r²SCAN run on tetragonal AgAu5Bi in P4/mmm, No. 123 finished: bare plasma frequency ω_pl = 6.60 eV, rms Fermi velocity ⟨v_F²⟩^(1/2) = 9.46 ×10⁵ m/s, electrical resistivity times electron MFP = 11.7 ×10⁻¹⁶ Ω m², smallest principal plasma frequency = 6.17 eV, highest plasma frequency ω_p in any direction = 7.39 eV, figure of merit ρλ along the optimal transport axis = 9.63 ×10⁻¹⁶ Ω m²
r²SCAN run on triclinic CuAg2Zn9 in P-1, No. 2 finished: bare plasma frequency ω_pl = 6.59 eV, rms Fermi velocity ⟨v_F²⟩^(1/2) = 10.9 ×10⁵ m/s, electrical resistivity times electron MFP = 13.0 ×10⁻¹⁶ Ω m², smallest principal plasma frequency = 5.71 eV, highest plasma frequency ω_p in any direction = 7.19 eV, figure of merit ρλ along the optimal transport axis = 11.5 ×10⁻¹⁶ Ω m²